DFT results

At the SevenNet-0 (machine-learned potential) level, oxygen-site nitrogen (site 1 of 3) in Ga2Al3O8 in C2/m, monoclinic (on 1 of 16 sublattice sites) shows a substitution energy of 4.80 eV.
At the r²SCAN level, indium-site hafnium in InS in Pnnm, orthorhombic (on 1 of 16 sublattice sites) (remark: doubtful) shows a substitution energy of -0.66 eV.
At the GGA-PBEsol level, copper-site silver in HfCu2 in P6/mmm, hexagonal (on 1 of 24 sublattice sites) shows a substitution energy of 0.40 eV.
At the PET-OMAD-S (machine-learned potential) level, scandium-site yttrium in Sc3Pt3CuGe2 in P31m, trigonal (on 1 of 9 sublattice sites) shows a substitution energy of 0.06 eV.
According to optPBE-vdW, Li substituting for Bi in Ba2BiTaO6 in C2/m (1 in 4) (remark: doubtful: it includes the strain energy of another functional's geometry) has a substitution energy of 0.20 eV.
At the rVV10 level, zinc-site iron (site 3 of 4) in MgZn2O3 in Amm2, orthorhombic (on 1 of 8 sublattice sites) shows a substitution energy of 1.27 eV.
According to MACE-MPA-0 (machine-learned potential), tin-site bismuth (site 1 of 3) in PdSn5 in Fmmm, orthorhombic (on 1 of 20 sublattice sites) has a substitution energy of 0.00 eV.
According to PET-OMat-S (machine-learned potential), carbon-site boron in K2MgC2O6 in R-3m, rhombohedral (on 1 of 8 sublattice sites) has a substitution energy of -1.24 eV.